trisilylamine adsorbed on bare Cu2O(111) (undissociated, 0.81 molecules/nm²) was studied in r²SCAN+rVV10 (remark: partly dissociated, with a bond stretched by over 18%; the surface is metastable, as it has a lower form; at best metastable, as a reacted form is lower in r2SCAN+rVV10), where its shortest bond from adsorbate Si to surface Cu equals 2.74 Å, its shortest bond from adsorbate Si to surface O equals 1.70 Å, its shortest bond from adsorbate H to surface Cu equals 1.57 Å, its largest change in Si-H bond length on adsorption equals 0.296 Å and its largest change in Si-N bond length on adsorption equals 0.024 Å.